Calculations on the (100) face of CdZn₃In₂Al₂As₄S₄ (Cmm2) with r²SCAN yield a specific surface energy of 0.61 J/m².
With r²SCAN, we obtain for the (0001) face of Ti₂GeC MAX phase a specific surface energy of 2.63 J/m².
With r2SCAN+rVV10, we obtain for the (010) face of Cs₂SbOF₅ (Cm) a specific surface energy of 0.40 J/m².
Calculations on the (001) face of GdIn₆GaSe₂₀ (P2₁) with r²SCAN yield a specific surface energy of 0.13 J/m².
Calculations on the (110) surface of Au4HgSb12 (Im-3) with r²SCAN yield a specific surface energy of 0.39 J/m².
With r²SCAN, we obtain for the (111) face of BaAcSiO₃N (P2₁/c) a specific surface energy of 1.11 J/m².
With r²SCAN, we obtain for the (331) surface of LiPt2Al (Fm-3m) a specific surface energy of 1.53 J/m².
With r²SCAN, we obtain for the (20-21) surface of YZrRe4 (P63mc) a specific surface energy of 2.71 J/m².
With r²SCAN, we obtain for the (110) surface of Ta3Ge (P42/n) a specific surface energy of 2.07 J/m².
With r²SCAN, we obtain for the (10-2) surface of RhSnCl5 (P21) a specific surface energy of 0.03 J/m².
Calculations on the (11-21) face of CrSi2-type WAl₂ (P6₂22) with r²SCAN (remark: perhaps lowered by a distortion) yield a specific surface energy of 1.65 J/m².
With r2SCAN+rVV10, we obtain for the (101) face of Sr₃PbSe₄ (I4/mmm) a specific surface energy of 0.57 J/m².
With r²SCAN, we obtain for the (001) face of Hf₃GeSi₅ (Cmcm) a specific surface energy of 1.46 J/m².
Calculations on the (103) surface of Cd2OS (I-42d) with r²SCAN yield a specific surface energy of 0.71 J/m².
Calculations on the (33-1) face of InAlSe₃ (Cc) with r²SCAN yield a specific surface energy of 0.42 J/m².
With r²SCAN, we obtain for the (01-18) face of TiMo₃C₄ (R3m) a specific surface energy of 2.81 J/m².